compound, symmetry, system, method, "bond distance r_In–As (bond with the largest elongation, ε_tensile = 0%) [Å]", "bond distance r_In–As (bond with the largest elongation, ε_tensile = 1%) [Å]", "bond distance r_In–As (bond with the largest elongation, ε_tensile = 2.5%) [Å]", "bond distance r_In–As (bond with the largest elongation, ε_tensile = 5%) [Å]", "bond distance r_In–As (bond with the largest elongation, ε_tensile = 7.5%) [Å]", "bond distance r_In–As (bond with the largest elongation, ε_tensile = 10%) [Å]"
As1 In1, "F-43m, no. 216", "constant hydrostatic P = −2 GPa, tension ∥ [100], other σij relaxed, σ and ε referenced to the state under P alone", r2SCAN, 2.679, 2.683, 2.688, 2.699, 2.711, 2.725